low-density non-crystalline InGaZnO$_{4}$ (mass density 5.24 g/cm³), In atom (bonded to 5 O at 2.08 to 2.31 Å), defect-free, melt-quenched sample 6
functional: LAK on r²SCAN geometries
remark: such values missed their lab check, which had only other elements; a learned potential made the glass
¹¹⁵In NMR quadrupolar coupling parameter C_Q: 343 MHz

a-In-Zn-O (cation ratio In:Zn = 1:5), In atom (with a share of the trapped electrons; neighbours O at 2.19, 2.22, 2.26 and 2.26 Å; nearest metal Zn at 2.78 Å; 1.53 Å from the defect) at an O vacancy (charge 0; the missing O was bonded to 3 In and 2 Zn; nearest metals In at 1.5 Å, Zn at 2.2 Å, Zn at 2.3 Å, In at 2.6 Å and In at 2.6 Å)
functional: LAK on r²SCAN geometries
remark: such values missed their lab check, which had only other elements; a learned potential made the glass; the sign means little, as η is near 1
¹¹⁵In NMR quadrupolar coupling parameter C_Q: -97 MHz
η (EFG): 0.76

non-crystalline In–Ga–Zn oxide with [In]:[Ga]:[Zn] = 2:1:1, In atom (bonded to 6 O at 2.13 to 2.47 Å), defect-free, melt-quenched sample 7
functional: HSE06 on r²SCAN geometries
remark: such values missed their lab check, which had only other elements; a learned potential made the glass
¹¹⁵In NMR quadrupolar coupling parameter C_Q: -187 MHz

a-In-Ga-O (cation ratio In:Ga = 1:5), In atom (bonded to 5 O and 1 H; to 6 O without the defect; 1.98 Å from the defect) at an O vacancy holding one H (charge +1; as H on metal; the missing O was bonded to 1 In and 3 Ga; nearest metals Ga at 2.0 Å, In at 2.3 Å, Ga at 2.4 Å, Ga at 2.9 Å and In at 3.6 Å)
functional: HSE06 on r²SCAN geometries
remark: such values missed their lab check, which had only other elements; a learned potential made the glass
¹¹⁵In NMR quadrupolar coupling parameter C_Q: 144 MHz

a-In-Zn-O (cation ratio In:Zn = 1:1), In atom (with a share of the trapped electrons; neighbours O at 2.04, 2.15, 2.29 and 2.29 Å; nearest metal Zn at 2.96 Å; 1.92 Å from the defect) at an O vacancy (charge 0; the missing O was bonded to 4 In; nearest metals In at 1.9 Å, In at 2.1 Å, In at 2.2 Å, In at 2.4 Å and Zn at 3.5 Å)
functional: r2SCAN
remark: such values missed their lab check, which had only other elements; a learned potential made the glass; it may ionize in a larger cell
¹¹⁵In NMR quadrupolar coupling parameter C_Q: -229 MHz
η (EFG): 0.63

non-crystalline In–Ga–Zn oxide with [In]:[Ga]:[Zn] = 4:1:1, In atom (bonded to 6 O at 2.11 to 2.46 Å), defect-free, melt-quenched sample 3
functional: r²SCAN with semicore states
remark: such values missed their lab check, which had only other elements; a learned potential made the glass
¹¹⁵In NMR quadrupolar coupling parameter C_Q: 275 MHz

non-crystalline In–Ga–Zn oxide with [In]:[Ga]:[Zn] = 3:1:2, In atom (bonded to 4 O and 1 H; to 5 O without the defect; 1.87 Å from the defect) at an O vacancy holding one H (charge -1; as H on metal; the missing O was bonded to 4 In; nearest metals In at 1.9 Å, In at 2.0 Å, In at 2.3 Å, In at 2.3 Å and Ga at 3.5 Å)
functional: LAK on r²SCAN geometries
remark: such values missed their lab check, which had only other elements; a learned potential made the glass; metals trap two of the electrons, and in HSE06 such forms are almost never as stable as charge +1
¹¹⁵In NMR quadrupolar coupling parameter C_Q: -87 MHz

a-In-Ga-O (cation ratio In:Ga = 1:1), In atom (bonded to 6 O and 1 H; to 6 O without the defect; 2.33 Å from the defect) at interstitial H (charge -1; as H on metal; nearest metals In at 1.9 Å, In at 2.3 Å, In at 2.7 Å, In at 3.2 Å and Ga at 3.4 Å)
functional: LAK on r²SCAN geometries
remark: such values missed their lab check, which had only other elements; a learned potential made the glass; usually not the lowest form at this charge
¹¹⁵In NMR quadrupolar coupling parameter C_Q: -176 MHz

a-In-Zn-O (cation ratio In:Zn = 5:1), In atom (bonded to 5 O; to 6 O without the defect; 2.25 Å from the defect) at an O vacancy (charge +2; the missing O was bonded to 3 In; nearest metals In at 2.0 Å, In at 2.3 Å, In at 2.7 Å, In at 3.2 Å and In at 3.3 Å)
functional: r2SCAN
remark: such values missed their lab check, which had only other elements; a learned potential made the glass
¹¹⁵In NMR quadrupolar coupling parameter C_Q: -139 MHz
η (EFG): 0.81

In$_{2}$O$_{3}$ (amorphous), In atom (bonded to 4 O and 1 H; to 5 O without the defect; 1.60 Å from the defect) at an O vacancy holding one H (charge +1; as H on metal; the missing O was bonded to 3 In; nearest metals In at 1.6 Å, In at 2.2 Å, In at 2.4 Å, In at 3.1 Å and In at 3.8 Å)
functional: LAK on r²SCAN geometries
remark: such values missed their lab check, which had only other elements; a learned potential made the glass; includes a lasting rearrangement of the glass
¹¹⁵In NMR quadrupolar coupling parameter C_Q: 215 MHz

a-In-Zn-O (cation ratio In:Zn = 1:2), In atom (with a share of the trapped electrons; neighbours O at 2.18, 2.20, 2.26 and 2.36 Å; nearest metal Zn at 2.68 Å; 3.21 Å from the defect) at interstitial H (charge -1; as a hydroxyl; nearest metals Zn at 2.5 Å, Zn at 2.5 Å, Zn at 2.7 Å, In at 2.9 Å and Zn at 3.1 Å)
functional: LAK on r²SCAN geometries
remark: such values missed their lab check, which had only other elements; a learned potential made the glass; it may ionize in a larger cell; metals trap two of the electrons, and in HSE06 such forms are almost never as stable as charge +1; includes a lasting rearrangement of the glass
¹¹⁵In NMR quadrupolar coupling parameter C_Q: -257 MHz
η (EFG): 0.25

amorphous In-Ga-Zn oxide (In:Ga:Zn = 10:1:1), In atom (with a share of the trapped electrons; neighbours O at 2.16, 2.23, 2.33 and 2.55 Å; nearest metal In at 3.20 Å; 3.32 Å from the defect) at interstitial H (charge -1; as a hydroxyl; nearest metals In at 2.5 Å, In at 2.8 Å, In at 2.8 Å, Ga at 2.8 Å and Zn at 2.9 Å)
functional: r2SCAN
remark: such values missed their lab check, which had only other elements; a learned potential made the glass; it may ionize in a larger cell; metals trap two of the electrons, and in HSE06 such forms are almost never as stable as charge +1; includes a lasting rearrangement of the glass
¹¹⁵In NMR quadrupolar coupling parameter C_Q: -289 MHz
η (EFG): 0.53

non-crystalline In–Ga–Zn oxide with [In]:[Ga]:[Zn] = 2:2:1, In atom (bonded to 5 O; 3.66 Å from the defect) at interstitial H (charge -1; as H on metal; nearest metals In at 1.9 Å, In at 1.9 Å, Zn at 3.0 Å, Ga at 3.3 Å and In at 3.4 Å)
functional: HSE06 on r²SCAN geometries
remark: such values missed their lab check, which had only other elements; a learned potential made the glass; usually not the lowest form at this charge
¹¹⁵In NMR quadrupolar coupling parameter C_Q: -233 MHz

non-crystalline In–Ga–Zn oxide with [In]:[Ga]:[Zn] = 2:1:2, In atom (bonded to 6 O at 2.08 to 2.40 Å), defect-free, melt-quenched sample 2
functional: r²SCAN with semicore states
remark: such values missed their lab check, which had only other elements; a learned potential made the glass
¹¹⁵In NMR quadrupolar coupling parameter C_Q: 268 MHz

amorphous In-Ga-Zn oxide (In:Ga:Zn = 3:1:1), In atom (bonded to 5 O at 2.09 to 2.25 Å), defect-free, quenched sample 3
functional: r2SCAN
remark: such values missed their lab check, which had only other elements; a learned potential made the glass
¹¹⁵In NMR quadrupolar coupling parameter C_Q: -192 MHz
η (EFG): 0.84

non-crystalline In–Ga–Zn oxide with [In]:[Ga]:[Zn] = 5:1:6, In atom (neighbours O at 2.03, 2.07, 2.09 and 2.10 Å; nearest metal Zn at 3.23 Å; 2.64 Å from the defect) at interstitial H (charge +1; as a hydroxyl; nearest metals Zn at 2.5 Å, Zn at 2.6 Å, In at 2.6 Å, In at 2.6 Å and In at 2.8 Å)
functional: r2SCAN
remark: such values missed their lab check, which had only other elements; a learned potential made the glass
¹¹⁵In NMR quadrupolar coupling parameter C_Q: -142 MHz
η (EFG): 0.66